Simulation summary

rev-vdW-DF2//r2SCAN+rVV10 run on clean Mo(110), reaction MoO2Cl2 → MoO2Cl* + Cl* at a full inhibitor layer of butyl(dimethylamino)dimethylsilane (bound by SiMe2(nBu)(NMe2) → SiC8H20N* + ½ H2; 2.0 per nm²), 1.54 nm² supercell (remark: not checked against measurements; the inhibitors move aside, over an unknown barrier) finished: reaction energy (from the separated reactants to the adsorbed products) = -3.82 eV
rev-vdW-DF2//r2SCAN+rVV10 run on clean Ru(0001), reaction Ru(EtCp)(dmpd) → C14H19Ru* + H* (by C-H scission; Ru(EtCp)(dmpd) = (2,4-dimethylpentadienyl)(ethylcyclopentadienyl)ruthenium) at a full inhibitor layer of 3-hexyne (bound by hexyne → C6H9* + ½ H2; 3.2 per nm²), less one molecule per cell,, 1.57 nm² supercell (remark: not checked against measurements) finished: reaction energy (from the separated reactants to the adsorbed products) = 0.43 eV